Computed values

According to r2SCAN, the lanthanum aluminum tin sulfide LaAlSnS₄ (#4) has a theoretical Eg of 2.59 eV.
According to HSE06, lithium aluminum disulfide (#122) has a theoretical Eg of 4.59 eV.
At the HSE06 level, K₂ZnMo₂O₈·2H₂O (#2) shows a theoretical Eg of 5.65 eV.
According to HSE06, GeN₂H₄ (#4) has a theoretical Eg of 3.74 eV.
At the r2SCAN level, the Ra-Ba-Pt compound RaBaPt (#160) shows a theoretical Eg of 0.00 eV.
At the r2SCAN level, SnGeO3 (P-31m) shows a theoretical Eg of 3.87 eV.
According to QSGW, cesium hydride (#221) has a theoretical Eg of 5.90 eV. In experiments on CsH (Fm-3m), the band gap is 4.4 eV (at zero pressure).
According to r²SCAN+rVV10, IrAsSe (#198) has a theoretical Eg of 1.58 eV.
At the HSE06 level, lanthanum magnesium titanate (#11) shows a theoretical Eg of 4.55 eV.
At the HSE06 level, LiPHF₅ (#1) shows a theoretical Eg of 9.80 eV.
According to r2SCAN, the lithium silicide Li₇Si₂ (#191) has a theoretical Eg of 0.00 eV.
At the rev-vdW-DF2 level, GeOF2 (Cc) shows a theoretical Eg of 3.00 eV.